| compound | space group | system | method | remark | result |
|---|---|---|---|---|---|
| monoclinic HfO2 | P21/c | Sr on Hf's site, charge -1, spin 1/2, about C1 symmetry, nucleus: O with 1 O at 2.09 Å and 4 Hf at 2.18 to 2.43 Å, 2.09 Å from the atom with the most spin | DFT-HSE06 | this charge is never the stable one | ¹⁷O hyperfine coupling (A_xx + A_yy + A_zz)/3 -81.1 MHz; anisotropic ¹⁷O hyperfine coupling constant b (A∥ = a + 2b) -66.5 MHz; C_Q(¹⁷O) -6.27 MHz; η_Q 0.06; atomic spin population (Voronoi partitioning) 0.406 electrons; s contribution to the site's PAW-sphere spin magnetisation 0.012 electrons |
| α-Al2O3 | R-3c | Cl on O's site next to Zn on Al's site, charge +1, spin 1/2, about C1 symmetry, nucleus: O with 3 Al at 1.82 to 1.92 Å, 2.68 Å from the atom with the most spin | DD-PBE0 on HSE06 geometries | - | ¹⁷O hyperfine coupling (A_xx + A_yy + A_zz)/3 -4.35 MHz; anisotropic ¹⁷O hyperfine coupling constant b (A∥ = a + 2b) -4.18 MHz; C_Q(¹⁷O) 3.19 MHz; atomic spin population (Voronoi partitioning) 0.021 electrons |